Simulation summary

Task: estimate the LDA result for ZnMoN<sub>2</sub> (#194) (+1% (0001) biaxial strain).
Answer: V/N 9.6 A^3/atom